First-principles data

| crystal | case | theory | remark | result |
|---|---|---|---|---|
| the gas-phase ligand exchange SnCl2 + Si(CH3)3(N(CH3)2) → Sn(N(CH3)2)Cl + SiCl(CH3)3 | - | ωB97M-V//ωB97X-D3(BJ) | not checked against measurements | ΔH of reaction at 298 K 17.5 kJ mol⁻¹; Gibbs free energy of reaction at 100 °C and 1 bar 20.7 kJ mol⁻¹; Gibbs free energy of reaction at 200 °C and 1 bar 21.2 kJ mol⁻¹; Gibbs free energy of reaction at 300 °C and 1 bar 21.6 kJ mol⁻¹; Gibbs free energy of reaction at 400 °C and 1 bar 21.9 kJ mol⁻¹ |
| gas-phase protolysis SiH(N(CH3)2)3 + CH3SH → SiH(N(CH3)2)2(SCH3) + HN(CH3)2 | - | ωB97M-V//ωB97X-D3(BJ) | - | ΔH of reaction at 298 K 6.9 kJ mol⁻¹; Gibbs free energy of reaction at 100 °C and 1 bar 1.9 kJ mol⁻¹; Gibbs free energy of reaction at 200 °C and 1 bar 0.7 kJ mol⁻¹; Gibbs free energy of reaction at 300 °C and 1 bar -0.5 kJ mol⁻¹; Gibbs free energy of reaction at 400 °C and 1 bar -1.6 kJ mol⁻¹ |
| the gas-phase protolysis B(CH3)3 + CH3CH2OH → B(CH3)2(OCH2CH3) + CH4 | - | ωB97M-V//ωB97X-D3(BJ) | - | ΔH of reaction at 298 K -143.2 kJ mol⁻¹; Gibbs free energy of reaction at 100 °C and 1 bar -132.0 kJ mol⁻¹; Gibbs free energy of reaction at 200 °C and 1 bar -129.1 kJ mol⁻¹; Gibbs free energy of reaction at 300 °C and 1 bar -126.1 kJ mol⁻¹; Gibbs free energy of reaction at 400 °C and 1 bar -123.1 kJ mol⁻¹ |
| the gas-phase ligand exchange Ru(CH3)F4 + Al(CH3)3 → Ru(CH3)2F3 + Al(CH3)2F | - | CCSD(T)//ωB97X-D3(BJ) | not checked against measurements | ΔH of reaction at 298 K -149.3 kJ mol⁻¹ |
| gas-phase reaction of copper N,N'-dimethylacetamidinate, Cu(Me-amd), with atomic oxygen to form Cu(CH<sub>3</sub>NC(CH<sub>2</sub>)NCH<sub>3</sub>) and OH | Me-amd: N,N'-dimethylacetamidinate | r²SCAN-D4//ωB97X-D3(BJ) | the same calculation in ωB97M-V missed its lab check on transition metals' reaction enthalpies | ΔH of reaction at 298 K -56.8 kJ mol⁻¹ |
| the gas-phase oxidative addition RhCl3 + N2H4 → Rh(NH2)2Cl3 | - | PW6B95-D3(BJ)//ωB97X-D3(BJ) | the same calculation in ωB97M-V missed its lab check on transition metals' reaction enthalpies; a ground state's spin is unsure | ΔH of reaction at 298 K -139.8 kJ mol⁻¹ |
| the gas-phase reaction CrCp2 + NH3 → CrCp(NH2) + CpH | - | CCSD(T)//PBE0-D3(BJ) | not checked against measurements; a ground state's spin is unsure; the program warned about an electronic state | enthalpy change of the reaction at 298 K 145.5 kJ mol⁻¹ |
| reaction of Si(CH<sub>3</sub>)(OH)<sub>3</sub> with H<sub>2</sub>O to form Si(OH)<sub>4</sub> and CH<sub>4</sub> in the gas phase | - | CCSD(T)//ωB97X-D3(BJ) | - | ΔH of reaction at 298 K -115.0 kJ mol⁻¹ |
| gas-phase addition Rh(Me-amd)(CO)<sub>2</sub> + N<sub>2</sub>H<sub>4</sub> = Rh(Me-amd)(NH<sub>2</sub>)<sub>2</sub>(CO)<sub>2</sub> | Me-amd: N,N'-dimethylacetamidinate | PW6B95-D3(BJ)//ωB97X-D3(BJ) | the same calculation in ωB97M-V missed its lab check on transition metals' reaction enthalpies | ΔH of reaction at 298 K 23.2 kJ mol⁻¹ |
| the gas-phase protolysis BH(CH3)2 + H2 → BH2CH3 + CH4 | - | PBE0-D3(BJ)//ωB97X-D3(BJ) | - | ΔH of reaction at 298 K -0.7 kJ mol⁻¹ |
| TaH(CH<sub>3</sub>)<sub>2</sub>Cl<sub>2</sub> + SiH<sub>4</sub> → TaH<sub>2</sub>(CH<sub>3</sub>)Cl<sub>2</sub> + SiH<sub>3</sub>CH<sub>3</sub> (gas-phase ligand exchange) | - | PBE0-D3(BJ)//ωB97X-D3(BJ) | not checked against measurements | ΔH of reaction at 298 K 8.1 kJ mol⁻¹ |
| reaction of Hf(CH<sub>3</sub>O)<sub>4</sub> with HCOOH to form Hf(CH<sub>3</sub>O)<sub>3</sub>(HCOO) and CH<sub>3</sub>OH in the gas phase | - | r²SCAN-D4//ωB97X-D3(BJ) | the same calculation in ωB97M-V missed its lab check on transition metals' reaction enthalpies | ΔH of reaction at 298 K -34.6 kJ mol⁻¹ |